First-principles data

[r2SCAN meta-GGA] O vacancy with 2 N in place of 2 O beside it near the interface of Al2SiO5 on GaN(0001), interface 1 between GaN (Ga face, (0001)) and amorphous Al2SiO5, 0.8 Å into the Al2SiO5 (remark: one site in one model; a lower structure may be missing; involves a charge at which two N have bonded as N2 or its anion; the defect moves or rebonds away from this site; includes a wider rearrangement of the stack; an unsure charge correction; not checked against measurements): passivation reaction energy (exothermic negative), exchanging atoms with N2 and O2 gas molecules, Fermi level at mid-gap of GaN = 7.76 eV